{"compound": "AlMe2Cl adsorbed on bare anatase TiO2(101)", "system": "associative (non-dissociative) adsorption at 0.86 nm⁻²", "method": "rev-vdW-DF2//r2SCAN+rVV10", "remark": "not checked against measurements", "adsorption energy referenced to ½ [Me2AlCl]2 [eV]": -1.17}
{"compound": "AlCl3 on clean Ni(100)", "system": "associative (non-dissociative) adsorption at 1.04 nm⁻²", "method": "vdW-DF2", "remark": "the same calculation in r2SCAN+rVV10 missed its lab check; at best metastable, as a reacted form is lower in r2SCAN+rVV10", "adsorption energy relative to ½ Al2Cl6 [eV]": -0.88}
{"compound": "fluorine atom adsorbed on the Si termination of Mo3Si(110)", "system": "F areal density 1.5 nm⁻², minimum-energy site", "method": "r2SCAN+rVV10 on rescaled rev-vdW-DF2 geometries", "remark": "the same calculation in rev-vdW-DF2 missed its lab check on pure metals", "adsorption energy (F taken from gaseous HF minus ½ H2, negative if exothermic) [eV]": -1.22}
{"compound": "oxygen atom adsorbed on the Si termination of NiSi2(111)", "system": "O areal density 2.0 nm⁻², minimum-energy site", "method": "r2SCAN+rVV10 on rescaled rev-vdW-DF2 geometries", "remark": "the same calculation in rev-vdW-DF2 missed its lab check on pure metals", "ΔE_ads for H2O(g) + * → O* + H2(g) (negative if exothermic) [eV]": 0.06}
{"compound": "one Ar atom on free-standing monolayer 1H-MoS2 with O in place of one S of the upper face", "method": "r2SCAN+rVV10", "remark": "r2SCAN+rVV10 missed its lab check on the few such cases measured", "adsorption energy (in its physisorption well on the upper side, negative if bound) [eV]": -0.144}
{"compound": "AlCl3 adsorbed on bare β-Si3N4(0001)", "system": "coverage 0.67 per nm², intact", "method": "r2SCAN+rVV10", "remark": "not checked against measurements; the surface is metastable, as it has a lower form; at best metastable, as a reacted form is lower in r2SCAN+rVV10", "adsorption energy relative to ½ Al2Cl6 [eV]": -3.49}
{"compound": "AlMe2Cl adsorbed on amorphous Ta2O5 with 4.7 OH per nm²", "system": "associative (non-dissociative) adsorption at 0.79 nm⁻²", "method": "ωB97M-V//r2SCAN+rVV10", "remark": "not checked against measurements; one small patch, and a learned potential made the glass; the surface is metastable, as it has a lower form", "adsorption energy referenced to ½ [Me2AlCl]2 [eV]": -1.48}
{"compound": "AlMe3 adsorbed on bare Al(111)", "system": "coverage 0.91 per nm², intact", "method": "vdW-DF2", "remark": "the same calculation in r2SCAN+rVV10 missed its lab check", "Ead with ½ E(Al2Me6) as the gas-phase reference [eV]": -0.24}
{"compound": "adsorbed O atom on CoAl(110) with mixed Al–Co termination", "system": "O areal density 1.5 nm⁻², minimum-energy site", "method": "RPBE on rescaled rev-vdW-DF2 geometries", "remark": "the same calculation in rev-vdW-DF2 missed its lab check on pure metals", "ΔE_ads for H2O(g) + * → O* + H2(g) (negative if exothermic) [eV]": -0.44}
{"compound": "atomic F on the Mo(110) surface", "system": "1.8 F atoms/nm², most stable site", "method": "BEEF-vdW on rescaled rev-vdW-DF2 geometries", "remark": "the same calculation in rev-vdW-DF2 missed its lab check on pure metals", "adsorption energy (F taken from gaseous HF minus ½ H2, negative if exothermic) [eV]": -1.29}
{"compound": "single Cl2 molecule on a suspended graphene membrane with a nanopore left by one missing six-membered ring and 6 nitrogen atoms replacing the rim carbons", "method": "rev-vdW-DF2 on r2SCAN+rVV10 geometries", "remark": "r2SCAN+rVV10 missed its lab check on the few such cases measured", "energy of the physisorbed state relative to the separated adsorbate and surface [eV]": -0.390, "energy of the local minimum inside the opening referenced to the gas-phase species [eV]": 0.297}
{"compound": "AlCl3 on amorphous Al2O3 with fluorine at 7.2 per nm²", "system": "associative (non-dissociative) adsorption at 0.90 nm⁻²", "method": "rev-vdW-DF2//r2SCAN+rVV10", "remark": "not checked against measurements; one small patch, and a learned potential made the glass; the surface is metastable, as it has a lower form; a bond of the surface opens", "adsorption energy relative to ½ Al2Cl6 [eV]": -1.11}